## AlGeTe2 [R-3m]
SCAN results
atomic volume: 25.2 A^3/atom